* Cu$_{2}$Ca$_{3}$O$_{5}$ in Immm: SevenNet-l3i5 (machine-learned potential) mean atomic volume 13 Å^3/atom
* TlSb$_{2}$ in P6/mmm: TPSS mean atomic volume 29 Å^3/atom
* LiNbPt2 in P4/mmm: PBEsol mean atomic volume 14 Å^3/atom
* YCu2Bi2Te2O4 in I4/mmm: rev-vdW-DF2 mean atomic volume 18 Å^3/atom
* AlCd$_{2}$NS$_{2}$ in Cmc2$_{1}$: HSE06 mean atomic volume 19 Å^3/atom
* Zn$_{3}$HgSTe$_{3}$ in R3m: MS-B86bl (remark: doubtful: the cell isn't fully relaxed) mean atomic volume 28 Å^3/atom
* Sc$_{2}$LaMg$_{3}$ in P4/mmm: mBEEF mean atomic volume 25 Å^3/atom
* In2Ga3P5 in Imm2, +1.6% biaxial strain in the (100) plane: MACE-MPA-0 (machine-learned potential) mean atomic volume 24 Å^3/atom
* Al$_{3}$Cu$_{2}$Pd in P4/mmm: PBEsol mean atomic volume 13 Å^3/atom
* Mo7Ru in Im-3m: PBEsol mean atomic volume 15 Å^3/atom
* FeCuBa$_{2}$O$_{3}$S in P4/nmm: PBEsol mean atomic volume 16 Å^3/atom
* BiPdHf in P$\bar{6}$2m: TM mean atomic volume 20 Å^3/atom
* GaCoFeV in F$\bar{4}$3m, uniaxial [001] strain of -1.6%: PBEsol mean atomic volume 11 Å^3/atom
* C12H16Cl2AuN4O8 in P-1: HSE06+D3(BJ) mean atomic volume 10 Å^3/atom
* Na$_{2}$CsAsO$_{4}$ in I$\bar{4}$2m: PET-MAD-S 1.6 (machine-learned potential) mean atomic volume 17 Å^3/atom
* GaIn$_{6}$As$_{7}$ in R3: SevenNet-l3i5+D3(BJ) (machine-learned potential) mean atomic volume 28 Å^3/atom